transition-state theory on r2SCAN+rVV10 predicts that the reaction Ru(CO)3(dmbd·H)* + H2 → RuH(CO)3* + dmbd·H2 on methylated amorphous SiO2 (a model of SiOCH), with 2.8 Si-CH3 and 1.4 OH per nm², carrying the product of O-H* + Ru(dmbd)(CO)3 → O-Ru(CO)3(dmbd·H)* (1.45 nm² supercell, gas pressure 10 Pa) (remark: not checked against measurements; a higher saddle may lie on the way; one patch of a glass that a learned potential made; the slab may have a lower form) has a log10 of the net rate per site in s⁻¹, ignoring competing reactions (150 °C) of -8.3, a log10 of the net rate per site in s⁻¹, ignoring competing reactions (250 °C) of -5.9, a log10 of the net rate per site in s⁻¹, ignoring competing reactions (350 °C) of -4.4 and a log10 of the net rate per site in s⁻¹, ignoring competing reactions (450 °C) of -3.2.
DFT-r2SCAN predicts that an In atom (bonded to 5 O; 3.49 Å from the defect) at interstitial H (charge -1; as a hydroxyl; nearest metals Zn at 2.6 Å, Zn at 2.7 Å, In at 2.7 Å, Ga at 3.1 Å and Ga at 3.3 Å) in amorphous InGaZnO4 (remark: such values missed their lab check, which had only other elements; a learned potential made the glass; metals trap two of the electrons, and in HSE06 such forms are almost never as stable as charge +1; includes a lasting rearrangement of the glass) has a quadrupole coupling C_Q of ¹¹⁵In of -229 MHz and a field-gradient asymmetry η of 0.83.